Within PBEsol, CuGeF6 [P-1] (remark: doubtful: the gap is so narrow that the bands may be inverted) is found to have a mean electron mass of 5.21 m_e.
In4Hf2GeO12 [P1] was studied in PET-MAD-S 1.6 (machine-learned potential), where its lowest optical phonon at the zone centre (negative if imaginary) equals 88.51 cm⁻¹.
Rh5Ni [Cmmm] (on the lattice of Rh5Pt) was studied in HSEsol, where its net moment equals 0.70 μB/atom.
Within HSE06+D3(BJ), VWS3Se [P3m1] is found to have a volume of 17.1 Å³/atom.
delafossite AgGaO2 [R-3m] was studied in MS2 (remark: doubtful), where its hole mass (harmonic mean over directions) equals 0.633 m_e.
C4H4Br2 [P-1] was studied in rVV10, where its mean electron mass equals 1.23 m_e.
C3H5N9 [P-1] was studied in GAM, where its calculated band gap equals 3.31 eV.
Nb3GaN [Cmcm] (+1.6% biaxial strain in the (001) plane) was studied in PBEsol, where its volume equals 14.5 Å³/atom.
CdGa4P4S [R3m] (+1.5% biaxial strain in the (10-10) plane, other dimensions held) was studied in HSE06, where its mean distance to the nearest neighbour equals 2.388 Å, its shortest distance from Ga to its first shell of neighbours equals 2.324 Å and its longest distance from Ga to its first shell of neighbours equals 2.408 Å.
Rb2SrCdP2 [P-4m2] was studied in r²SCAN, where its energy of formation equals -0.69 eV/atom.
Within r²SCAN, CsBiSSe [R3m] (+1.6% biaxial strain in the (0001) plane) is found to have a mean electron mass of 0.23 m_e.
Within PBEsol, CrFe3 [P-6m2] is found to have a density of states within about 0.2 eV of the Fermi level of 1.314 states/eV per atom and a mean Fermi velocity of 2.726 10⁵ m/s.